Calculated properties

| Crystal | Space group | Functional | Calculated electronic band gap [eV] |
|---|---|---|---|
| Zn2BeTe3 | Imm2 | HISS+SOC | 2.73 |